DFT results

Formula  Space group  Theory  Distance to the convex hull [meV atom⁻¹]  Volumetric mass density [g/cm³]
Cs2UF6  Immm  r2SCAN+U  8  5.37